* tetragonal Ag3AlAu4 [P4/mmm]: optB88-vdW density of states within about 0.4 eV of the Fermi level 0.272 states/eV per atom